Task: estimate the LDA result for ordered Cu2Al0.5Ga0.5S3 (Cm, no. 8) (remark: doubtful: it includes the strain energy of another functional's geometry).
Answer: energy of mixing from Cu2AlS3 and Cu2GaS3 in the Imm2 structure 0.683 meV/atom